DFT results

- SrLi2GeS4 (100) in I-42m, #121, 2 S termination above Li2SrGe, from the bulk band edges: DFT-r2SCAN electron affinity 4.21 eV
- La3SrO4Se3 (010) in Amm2, #38, La3SrO4Se3 termination above La3SrO4Se3: DFT-r2SCAN tensile surface stress averaged over directions -0.6 N/m
- ZnYGe (0001) in P6_3/mmc, #194, half a plane of Y termination above Ge: DFT-r2SCAN work function 2.27 eV
- WBa3O6 (01-12) in R-3, #148, Ba termination above BaO2: DFT-r2SCAN surface energy 0.67 J/m2